Simulation summary

Q: What does RPBE-D3//r2SCAN+rVV10 give for HfBr4 on hydroxylated anatase TiO2(001) with 4.7 terminal OH per nm² (associative (non-dissociative) adsorption at 0.78 nm⁻²) (remark: not checked against measurements; distant slab atoms move, so it may depend on the cell's size; the real surface's reconstruction is left out)?
A: The adsorption energy (negative if bound) is -0.31 eV.

Q: What does HSE06 on r2SCAN geometries give for an O atom (bonded to 2 In and 1 Ga; 2.71 Å from the defect) at an O vacancy (charge 0; the missing O was bonded to 2 In and 1 Ga; nearest metals In at 1.5 Å, Ga at 1.9 Å, Zn at 3.0 Å, In at 3.1 Å and Ga at 3.4 Å) in reduced-density amorphous InGaZnO4 (ρ = 4.75 g cm⁻³) (remark: such values missed their lab check; a learned potential made the glass; includes a lasting rearrangement of the glass)?
A: The quadrupole coupling C_Q of ¹⁷O is 3.93 MHz.